First-principles data

optB88-vdW on rev-vdW-DF2 geometries run on pristine tetragonal W2N (001), isostructural with β-Mo2N, ordered monolayer of the amine C18H39N (R-NH2 → RNH2*, R = octadecyl), grafting density 5.46 molecules/nm², 1 per simulation cell (remark: not checked against measurements; noisy by about 0.05 eV) finished: surface work function prior to functionalisation = 4.23 eV
HSE06+D3(BJ) run on an O vacancy near the interface of amorphous SiO2 on monolayer MoS2, 5.5 Å into the amorphous SiO2 from interface 2, at a site bonded to 2 Si (remark: one site in one model; one charge is only metastable; not converged with the cell's size; this method missed its lab check) finished: E_t − E_V (+2/0, ML MoS2) = -0.89 eV, (+2/0) CTL below the CBM of monolayer MoS2 = 3.01 eV, ε(+2/0) − E_VBM, a-SiO2 = 1.85 eV, conduction band minimum of amorphous SiO2 minus the (+2/0) charge transition level = 5.62 eV
B3LYP-D4/C-PCM run on second intermediate in the aqueous cleavage of the Si-O bond of SiF3-OSn(OH)3 (a cluster model of a silicate of Sn) by HF, 3 further explicit waters, etchant at 1 mol/L, associative path; at this point: adduct finished: Si–O distance to the leaving group = 1.698 Å
r2SCAN run on BAs (F-43m, No. 216), Ge substituting for B at the As core of a 30° Shockley partial, Burgers vector 1/6⟨112⟩, line along ⟨110⟩, glide plane (111), core structure: glide set, with its core atoms paired along the line, one defect per 13.5 Å of line (remark: this method missed its lab check in Si; the clean dislocation would itself be charged; includes the potential of a charged line, which depends on the cell) finished: segregation energy from the bulk (charge state +1) to the dislocation core (charge state -1), Fermi level at mid-gap, sign chosen so that positive means attraction = 0.90 eV
PBEsol with a finer k-mesh on r²SCAN+rVV10 geometries run on shorted FeCAP made of (001)-oriented Pca21 Hf0.5Zr0.5O2 and W(110) electrodes, 8 cation planes thick, ordered alloy, bcc W strained to fit the film, abrupt single-domain model, polarization counted from cubic fluorite, with 1/2 N added for each outermost cation at its top interface, at the bottom electrode (remark: the same calculation in r2SCAN+rVV10 missed its lab check; includes any change in the interface's bonding) finished: Φ_n(P away from electrode) − Φ_n(P toward electrode) = -0.45 eV
r2SCAN run on interstitial H near the pseudomorphic Al0.5Ga0.5N/GaN(0001) interface, 2.4 Å into the Al0.5Ga0.5N from interface 1, the Ga face, (0001), of GaN against Al0.5Ga0.5N, bonded to 1 N at charge +1, bonded to 1 Al + 2 Ga at charge -1 (remark: one site in one model; a metastable level in HSE06; the same calculation in HSE06 missed its lab check) finished: energy of the 0/-1 transition level relative to the valence-band edge of GaN = 1.34 eV
PBEsol on HSE06 geometries run on diamond-cubic Ge, interstitial vanadium, charge +2, S = 3/2, approximate Td point symmetry, measured lattice parameters finished: combined contribution of all germanium atoms to the net spin magnetisation = 0.69 electrons, combined contribution of all vanadium atoms to the net spin magnetisation = 2.31 electrons
PBEsol ΔSCF on r²SCAN+rVV10 geometries run on fluorinated (-111) surface of monoclinic HfO2 with 18.3 F atoms per nm², surface Hf atom (bonded to 4 F and 4 O; 2.2 Å below the adsorbate-free surface's top heavy atom) beside intact adsorbed SiH3(NiPr2), coverage 0.76 × 10¹⁴ cm⁻² (remark: its lab check passed, but had no case like this; the surface is metastable, as it has a lower form; a bond of the surface opens; less sure, as electrons probably drifted into a level that the hole pulls down; less sure for a transition metal in a compound) finished: Hf 4f7/2 binding energy shift relative to the substrate peak = 1.05 eV
rev-vdW-DF2 run on reaction Ru(tmm)(CO)3* → Ru(tmm)(CO)2* + CO* on Al-terminated RuAl(100) precovered with 3.1 CH3CH(CH2)CH3 per nm², 1.61 nm² cell, tmm: trimethylenemethane (remark: this method missed its lab check on clean surfaces' barriers) finished: forward activation barrier from the adsorbed reactant = 0.40 eV, ΔE_TS relative to the clean surface (gas-phase reference for both) = 0.58 eV
DD-PBE0 on HSE06 geometries run on zinc-blende InP (F-43m), Mg on In's site next to a vacancy of P, charge +1, spin 1/2, about C3v symmetry, nucleus: P with 4 In at 2.52 to 2.59 Å, 2.52 Å from the atom with the most spin, mean of 6 alike (remark: this charge is never the stable one; the isotropic part lacks core polarization) finished: isotropic ³¹P hyperfine coupling constant = 10.5 MHz, ³¹P dipolar HFC A_dip (A∥ = A_iso + 2A_dip) = 5.51 MHz
HSE06 run on wurtzite AlN (P6_3mc, No. 186), Si_{Al}–Hf_{Al} pair, ground-state structure at each charge state q (remark: not checked against measurements) finished: P_min (q = 0), lowest principal value of the elastic dipole tensor P_ij (P > 0 for expansion) = 7.4 eV, intermediate eigenvalue of the elastic dipole tensor in charge state 0 (positive for lattice expansion) = 10.1 eV, maximum eigenvalue of the elastic dipole tensor P_ij for q = 0 (positive = expansive) = 13.4 eV
r²SCAN+rVV10 run on (001) face of silicon (2×1 structure, rest of the surface covered with H), band of the antisymmetric deformation of GeH3 bonded to Ge (4 modes per cell) at the reacting site after the step Ge2H6(g) → GeH3* + GeH3* (at neighbouring atoms of two dimers in one row (bare Ge and bare Ge)), cell covering 2.4 square nanometres (remark: not checked against measurements; the product may have lower forms) finished: IR intensity per cell with the field normal to the surface = 4.5 km/mol